We ran DFT-r2SCAN on NbHfScO6 (space group P-31c, trigonal) and found that its static relative permittivity is 43.9.